Task: estimate the r2SCAN result for tetragonal spinel copper manganite.
Answer: magnetization M 0.0 μ_B/atom

Task: estimate the r2SCAN result for rhombohedral HgNiF6 (R-3m, #166).
Answer: magnetization M 0.0 μ_B/atom

Task: estimate the r2SCAN result for hexagonal iridium diboride (P6_3/mmc, #194).
Answer: magnetization M 0.0 μ_B/atom

Task: estimate the r2SCAN result for tetragonal LiZn2AlTe4 (I-42m, #121).
Answer: magnetization M 0.0 μ_B/atom

Task: estimate the r2SCAN result for orthorhombic Cs2Pt4Cd3 (Ibam, #72).
Answer: magnetization M 0.0 μ_B/atom

Task: estimate the r²SCAN+rVV10 result for triclinic AlSiO(OH)5 (P1, #1).
Answer: magnetization M 0.0 μ_B/atom

Task: estimate the r2SCAN result for rhombohedral RbLaO2 (R-3m, #166).
Answer: magnetization M 0.0 μ_B/atom

Task: estimate the r2SCAN result for orthorhombic barium digermanide (Cmcm, #63).
Answer: magnetization M 0.0 μ_B/atom

Q: What does r²SCAN+U give for monoclinic CoV2O5F2 (C2/c, #15)?
A: The magnetization M is 0.0 μ_B/atom.

Q: What does PBE give for CrPt3Ge (P4/nmm)?
A: The magnetization M is 0.0 μ_B/atom.

Task: estimate the r2SCAN result for Mn3FeIr6 (I4/mmm).
Answer: magnetization M 0.0 μ_B/atom

Task: estimate the r2SCAN result for rhombohedral Ga3VO7 (R3m, #160).
Answer: magnetization M 0.0 μ_B/atom

Task: estimate the HSE06 result for cubic Ba2NiTcO6 (Fm-3m, #225).
Answer: magnetization M 0.0 μ_B/atom

Q: What does r2SCAN give for B2 LiHg?
A: The magnetization M is 0.0 μ_B/atom.

Q: What does r2SCAN give for FeGaF6 (P21/c)?
A: The magnetization M is 0.0 μ_B/atom.

Q: What does r2SCAN give for hexagonal LuCo3Ge2 (P6/mmm, #191)?
A: The magnetization M is 0.0 μ_B/atom.